Simulation summary

Cu substituting for Si at the coincidence interface of tetragonal MoSi2(110) with N-terminated TiN(111) (Γ = 1/0.71 atoms/nm², 4:9 interface supercell, twisted by 0.1°, TiN lattice strained 0.9% and 0.6%) was studied in r²SCAN (remark: this method missed its lab check; an idealized interface, with no sites tried inside the TiN; the fracture surfaces are metastable), where its Rice-Wang change in cleavage work per impurity atom (negative when embrittling), impurity left on the MoSi2 side of the cleaved interface equals -0.34 eV and its shift in the work of separation per unit interface area due to segregation, for cleavage leaving the solute on MoSi2 equals -0.08 J/m^2.
Within RPBE, the C-for-Si substitution at the coincidence interface of Ta-terminated TaN(0001) (WC structure type) on Pnma NiSi(010) (Γ = 1/1.42 atoms/nm², 5:19 interface supercell, twisted by 7.4°, TaN lattice strained 3.5% and -3%) (remark: the same calculation in r2SCAN missed its lab check; an idealized interface, with no sites tried inside the TaN; the conductor would break within itself first) is found to have a Rice-Wang change in cleavage work per impurity atom (negative when embrittling), impurity left on the NiSi side of the cleaved interface of 0.43 eV.
Within RPBE, vanadium at the coincidence-lattice interface between the (111) face of Cu and the (0001) face of Ru (one impurity atom per 0.72 nm², near-coincidence match of 13:12 surface cells, in-plane rotation 16.1°, misfit accommodated by straining the ruthenium -2.7% and -2.7%) (remark: the same calculation in r2SCAN missed its lab check; an idealized interface, with no sites tried inside the Ru; the conductor would break within itself first) is found to have a Rice-Wang change in cleavage work per impurity atom (negative when embrittling), impurity left on the Ru side of the cleaved interface of 0.39 eV.
Within r²SCAN, Mn replacing Mo at the coincidence interface between tetragonal MoSi2 (110) and β-phase Si3N4 (0001) (Γ = 1/0.53 atoms/nm², 3:1 interface supercell, twisted by 29.9°, Si3N4 lattice strained 3.1% and 2.8%) (remark: this method missed its lab check; an idealized interface, with no sites tried inside the Si3N4; the fracture surfaces are metastable; includes a transfer of charge that parted faces wouldn't have) is found to have a Rice-Wang change in cleavage work per impurity atom (negative when embrittling), impurity left on the Si3N4 side of the cleaved interface of 1.06 eV and a shift in the work of separation per unit interface area due to segregation, for cleavage leaving the solute on Si3N4 of 0.32 J/m^2.
W (bcc) sigma-5 (210)[001] symmetric tilt boundary containing Cl (area per solute atom of 0.90 nm²) was studied in GGA-PBEsol (remark: only its sign in r2SCAN was checked against measurements; the fracture surfaces are metastable), where its Rice-Wang change in work of separation per solute atom, solute at its most stable site on either fracture surface (negative if embrittling) equals -4.28 eV.
Within RPBE, N segregated at the Σ7 (321)[-111] symmetric tilt grain boundary in fcc Cu (area per solute atom of 0.96 nm²) (remark: only its sign in r2SCAN was checked against measurements) is found to have a Rice-Wang ΔW_sep per solute, no solute migration to a better surface site after cleavage (< 0 embrittling) of -0.42 eV.
Mg-doped Σ13 (31-40)[0001] symmetric tilt grain boundary in hcp Ru (area per solute atom of 0.83 nm²) was studied in r²SCAN (remark: only its sign was checked against measurements; the host has moments that may be an artifact), where its Rice-Wang change in work of separation per solute atom, solute at its most stable site on either fracture surface (negative if embrittling) equals -1.00 eV and its ΔW_sep (solute at its lowest-energy fracture-surface site) equals -0.19 J/m^2.
the Mo(110)/BCC Ta(110) coincidence interface doped with Ga (one impurity atom per 0.63 nm², near-coincidence match of 9:8 surface cells, in-plane rotation 19.5°, misfit accommodated by straining the tantalum 1.1% and 1.1%) was studied in r²SCAN (remark: this method missed its lab check; an idealized interface, with no sites tried inside the Ta; an atom of the conductor has entered the other material), where its Rice-Wang change in cleavage work per impurity atom (negative when embrittling), impurity left on the Mo side of the cleaved interface equals -1.23 eV and its change in work of separation per unit area (solute on the Mo fracture surface) equals -0.31 J/m^2.
La at the Mo(110)/α-Al2O3(0001) coincidence interface with Al-terminated α-Al2O3 (Γ = 1/0.77 atoms/nm², 11:4 interface supercell, twisted by 7.1°, Al2O3 lattice strained 2.4% and -3.9%) was studied in r²SCAN (remark: this method missed its lab check; an idealized interface, with no sites tried inside the Al2O3; the cell's two interfaces act on each other across the thin layer; a lower, rearranged form isn't counted), where its Rice-Wang change in cleavage work per impurity atom (negative when embrittling), impurity left on the Mo side of the cleaved interface equals -1.60 eV and its change in work of separation per unit area (solute on the Mo fracture surface) equals -0.33 J/m^2.
Within r²SCAN, Al segregant at the O-terminated Rh(111)/SiO2(0001) coincidence interface (SiO2 as α-quartz) (Γ = 1/0.81 atoms/nm², 13:4 interface supercell, twisted by 13.9°, SiO2 lattice strained -1.5% and -1.5%) (remark: this method missed its lab check; an idealized interface, with no sites tried inside the SiO2; may depend strongly on the coverage; the host has moments that may be an artifact; the fracture surfaces are metastable; the bare oxygen-rich face may have a lower form) is found to have a Rice-Wang change in cleavage work per impurity atom (negative when embrittling), impurity left on the Rh side of the cleaved interface of 2.10 eV and a change in work of separation per unit area (solute on the Rh fracture surface) of 0.41 J/m^2.
Within RPBE, Ag substituted on the Co sublattice at the Si-terminated CoSi2(111) ‖ β-Si3N4(0001) coincidence interface (Γ = 1/0.49 atoms/nm², 4:1 interface supercell, twisted by 0°, Si3N4 lattice strained -1.2% and -1.2%) (remark: the same calculation in r2SCAN missed its lab check; an idealized interface, with no sites tried inside the Si3N4; depends on the coverage, as the cell is narrow; the fracture surfaces are metastable) is found to have a Rice-Wang change in cleavage work per impurity atom (negative when embrittling), impurity left on the CoSi2 side of the cleaved interface of -0.47 eV.
Within rev-vdW-DF2, hydrogen at the coherent interface between copper (111) and bilayer hexagonal BN (Γ = 1/0.66 atoms/nm², 1:1 interface supercell, twisted by 0°, BN lattice strained 0.7% and 0.7%) (remark: the same calculation in r2SCAN missed its lab check; an idealized interface, with no sites tried inside the BN) is found to have a Rice-Wang change in cleavage work per impurity atom (negative when embrittling), impurity left on the Cu side of the cleaved interface of -0.09 eV.